Simulation summary

Crystal; Space group; Method; Compression modulus [GPa]
UCuP2; P4/nmm; r²SCAN; 113
ordered Zr₁.₅Ti₀.₅VGe₂; Amm2; PET-MAD-S 1.6 (machine-learned potential); 129
ordered Mg₀.₅Zn₁.₅NiSi; P3m1; PET-OMat-S (machine-learned potential); 103
CaNiOS; Cmc2₁; MACE-MPA-0 (machine-learned potential); 62
RbAlPH; P63mc; PBEsol; 41
PbMgPF; P4/nmm; rev-vdW-DF2; 55
Hf₆Bi₂As; P6̄2m; PET-OMat-S (machine-learned potential); 105
CoPtAgCu; Pmm2; EAM (force field); 147